{"formula": "SrCuMnSe3", "sg": "P21/m", "case": "neutral Sr vacancy, 24-atom cell", "xc": "HSE06", "total magnetic moment per cell [Bohr magnetons]": 14.02, "maximum site-projected spin moment [Bohr magnetons]": 4.280}
{"formula": "CuB4O7", "sg": "Cmcm", "case": "Ge substituting for B (site 2 of 2), 1 in 16", "xc": "SOGGA", "total magnetic moment per cell [Bohr magnetons]": 3, "maximum site-projected spin moment [Bohr magnetons]": 0.533}
{"formula": "B20 CoSi", "case": "Fe_Si defect, on 1 of 16 sublattice sites", "xc": "PBEsol", "remark": "doubtful: the moment doesn't fit the electron count, so bands are partly filled on this k-mesh", "total magnetic moment per cell [Bohr magnetons]": 4.671, "maximum site-projected spin moment [Bohr magnetons]": 2.797}
{"formula": "O3 W1", "sg": "P-42_1m, tetragonal", "case": "Au_W defect, doped with 25% gold", "xc": "PBEsol", "remark": "doubtful: the moment doesn't fit the electron count, so bands are partly filled on this k-mesh", "total magnetic moment per cell [Bohr magnetons]": 0.675, "maximum site-projected spin moment [Bohr magnetons]": 0.199}
{"formula": "As4 Ga4 In1 N1", "sg": "R3m, rhombohedral", "case": "Va_Ga⁰ defect (site 1 of 4), 40 atoms per supercell", "xc": "LDA", "remark": "doubtful", "total magnetic moment per cell [Bohr magnetons]": 0.062, "maximum site-projected spin moment [Bohr magnetons]": 0.018}
{"formula": "Fe1 H6 Mg2", "sg": "Fm-3m, cubic", "case": "Va_Fe⁰ defect, 36 atoms per supercell", "xc": "PBEsol", "remark": "doubtful: the moment doesn't fit the electron count, so bands are partly filled on this k-mesh", "total magnetic moment per cell [Bohr magnetons]": 0.876, "maximum site-projected spin moment [Bohr magnetons]": 0.078}
{"formula": "AsP", "case": "Ge substituting for As in a sheet, 12.5% Ge", "xc": "PBEsol", "total magnetic moment per cell [Bohr magnetons]": 1, "maximum site-projected spin moment [Bohr magnetons]": 0.189}
{"formula": "Co1 Fe4 Ni3", "sg": "I4/mmm, tetragonal", "xc": "r2SCAN+rVV10", "total magnetic moment per cell [Bohr magnetons]": 60.97, "maximum site-projected spin moment [Bohr magnetons]": 2.983}
{"formula": "Mg3 Mo1 N4", "sg": "Pmn2_1, orthorhombic", "case": "Ag_Mg defect (site 1 of 2), on 1 of 12 sublattice sites", "xc": "r²SCAN", "total magnetic moment per cell [Bohr magnetons]": 1, "maximum site-projected spin moment [Bohr magnetons]": 0.241}
{"formula": "chalcopyrite ZnSiP2", "sg": "I-42d", "case": "Ni substituting for Zn, 1 in 8", "xc": "PBEsol", "remark": "doubtful: the moment doesn't fit the electron count, so bands are partly filled on this k-mesh", "total magnetic moment per cell [Bohr magnetons]": 1.331, "maximum site-projected spin moment [Bohr magnetons]": 0.538}
{"formula": "Br5 Li2 Mn1", "sg": "Cm, monoclinic", "case": "Ge_Mn defect, on 1 of 4 sublattice sites", "xc": "r²SCAN", "remark": "doubtful: the moment doesn't fit the electron count, so bands are partly filled on this k-mesh", "total magnetic moment per cell [Bohr magnetons]": 4.333, "maximum site-projected spin moment [Bohr magnetons]": 4.138}
{"formula": "In5GaP5Sb", "sg": "Pmm2", "case": "Si substituting for P (site 3 of 5), 1 in 20", "xc": "r²SCAN", "remark": "doubtful", "total magnetic moment per cell [Bohr magnetons]": 0.343, "maximum site-projected spin moment [Bohr magnetons]": 0.064}
{"formula": "CoPd2Al3", "sg": "P4/mmm", "case": "Au substituting for Co, 1 in 4", "xc": "optB86b-vdW", "remark": "doubtful", "total magnetic moment per cell [Bohr magnetons]": 1.714}
{"formula": "CsNaSe", "sg": "P4/nmm", "case": "neutral H interstitial, 24-atom cell", "xc": "MS0", "total magnetic moment per cell [Bohr magnetons]": 1, "maximum site-projected spin moment [Bohr magnetons]": 0.221}
{"formula": "Al2 Co1 O8 Te1", "sg": "Cmmm, orthorhombic", "case": "Va_O⁰ defect (next to 2 Al and 1 Te), 24 atoms per supercell", "xc": "r2SCAN+rVV10", "total magnetic moment per cell [Bohr magnetons]": 8, "maximum site-projected spin moment [Bohr magnetons]": 3.030}
{"formula": "BaAl2O4", "sg": "P6322", "case": "H substituting for O (5-fold site), 1 in 24", "xc": "r2SCAN+D3(BJ)-ATM", "total magnetic moment per cell [Bohr magnetons]": 1, "maximum site-projected spin moment [Bohr magnetons]": 0.029}
{"formula": "Nb1 O7 Y3", "sg": "C222_1, orthorhombic", "case": "Va_Nb⁰ defect, 44 atoms per supercell", "xc": "r2SCAN+D3(BJ)-ATM", "total magnetic moment per cell [Bohr magnetons]": 5, "maximum site-projected spin moment [Bohr magnetons]": 0.944}
{"formula": "β-MgMoO4", "case": "Si_O defect (site 2 of 5), on 1 of 32 sublattice sites", "xc": "HLE16", "total magnetic moment per cell [Bohr magnetons]": 2, "maximum site-projected spin moment [Bohr magnetons]": 0.963}
{"formula": "Pb1 Rb2 Te2", "sg": "Ibam, orthorhombic", "case": "Va_Rb⁰ defect, 30 atoms per supercell", "xc": "DD-PBE0", "total magnetic moment per cell [Bohr magnetons]": 1, "maximum site-projected spin moment [Bohr magnetons]": 0.148}
{"formula": "Ge3 O8 Ti1", "sg": "Pmmm, orthorhombic", "case": "Sb_Ge defect (site 2 of 3), on 1 of 9 sublattice sites", "xc": "r2SCAN+rVV10", "remark": "doubtful", "total magnetic moment per cell [Bohr magnetons]": 0.000, "maximum site-projected spin moment [Bohr magnetons]": 0.000}
{"formula": "Mg1 Te2 Zn1", "sg": "Pnma, orthorhombic", "case": "Va_Zn⁰ defect, 32 atoms per supercell", "xc": "PBEsol", "remark": "doubtful", "total magnetic moment per cell [Bohr magnetons]": 0.426, "maximum site-projected spin moment [Bohr magnetons]": 0.178}
{"formula": "In3PAs2", "sg": "P3m1", "case": "neutral As vacancy (site 1 of 4), 48-atom cell", "xc": "HSE06", "remark": "doubtful", "total magnetic moment per cell [Bohr magnetons]": 0.500, "maximum site-projected spin moment [Bohr magnetons]": 0.056}
{"formula": "In2 Mg1 O6 Sn1", "sg": "R3, rhombohedral", "case": "Mg_In⁰ defect (site 2 of 2), 40 atoms per supercell", "xc": "PBEsol", "remark": "doubtful: the moment doesn't fit the electron count, so bands are partly filled on this k-mesh", "total magnetic moment per cell [Bohr magnetons]": 0.758, "maximum site-projected spin moment [Bohr magnetons]": 0.056}
{"formula": "Au1 K5 O2 Te1", "sg": "P4/mmm, tetragonal", "case": "Pt_Au defect, on 1 of 4 sublattice sites", "xc": "r2SCAN+rVV10", "total magnetic moment per cell [Bohr magnetons]": 1, "maximum site-projected spin moment [Bohr magnetons]": 0.439}